{"formula": "CH3C(O)NCH* → CH3C(O)NC* + H* on Ru(0001)", "xc": "RPBE//rev-vdW-DF2", "reaction barrier measured from the adsorbed reactant [eV]": 0.38}
{"formula": "reaction Mo((CH3)3CN)2(N(CH3)2)2* → Mo((CH3)3CN)(N(CH3)2)2* + (CH3)3CN* on Mo(110) precovered with 9.1 NH per nm²", "case": "lateral cell area: 1.75 nm²", "xc": "optB88-vdW//rev-vdW-DF2", "remark": "the same calculation in rev-vdW-DF2 missed its lab check on clean surfaces' barriers; it may split as it lands; the layer rearranges into a higher form than its reference, and a lower one may exist", "reaction barrier measured from the adsorbed reactant [eV]": 1.60}